Calculated properties

Crystal, Symmetry, Functional, Shortest distance from Te to its first shell of neighbours [Å], Longest distance from Te to its first shell of neighbours [Å]
Al3Ga3S6TeSe2, Cm, HSE06 hybrid DFT, 2.512, 2.522
monoclinic SnSeTe, C2/m, DFT (PBEsol), 2.964, 3.260
HfTaTeSSe2, C2/m, r²SCAN+D3(BJ), 2.799, 2.824
monoclinic Mg3Sn3Se2Te4, C2/m, HSE06 hybrid DFT, 2.952, 3.221
monoclinic Au2Co2TeO6, C2/m, r2SCAN meta-GGA, 1.908, 1.983
monoclinic Cd2Hg3Se2TeS2, Pm, r2SCAN meta-GGA, 2.796, 2.833
monoclinic Cu2SnTe3, Cc, r2SCAN meta-GGA, 2.566, 2.868
SiTe, C2, HSE06+D3, 2.523, 2.524
monoclinic In3GaS4Te2, Cm, r2SCAN meta-GGA, 2.646, 2.782